Calculations on the Cd_Ga–V_P center in zinc-blende GaP (charge +1, spin 1/2, about Cs symmetry) with DFT-HSE06 (remark: this charge is never the stable one) yield a net spin magnetization summed over all Cd sites of 0.13 electrons, a net spin magnetization summed over all Ga sites of 0.63 electrons and a net spin magnetization summed over all P sites of 0.24 electrons.
Calculations on the Cd_Ga–In_Ga center in wurtzite GaN (charge 0, spin 1/2, about Cs symmetry) with DD-PBE0 on HSE06 geometries yield a net spin magnetization summed over all Cd sites of 0.04 electrons, a net spin magnetization summed over all Ga sites of -0.03 electrons, a net spin magnetization summed over all In sites of 0.00 electrons and a net spin magnetization summed over all N sites of 0.98 electrons.
With PBEsol on HSE06 geometries, we obtain for Cd on Ge's site in rutile GeO2 (P42/mnm) (charge 0, spin 1, about D2h symmetry) (remark: not a gapped ground state in this method) a net spin magnetization summed over all Cd sites of 0.29 electrons, a net spin magnetization summed over all Ge sites of -0.01 electrons and a net spin magnetization summed over all O sites of 1.72 electrons.